When tetragonal Zn5SSe2Te2 in I4mm, No. 107 is calculated with v2-sregTM, the DOS within ~0.2 eV of EF is 0.158 states/eV per atom.